Simulation summary

When orthorhombic VCo₃B₄ (Pmm2) is calculated with DFT-r2SCAN, the density is 6.98 g cm⁻³, the energy relative to competing phases is 83 meV per atom, the cohesive energy per atom is 5.82 eV atom⁻¹ and the density of states at the Fermi level is 0.42 per eV per atom.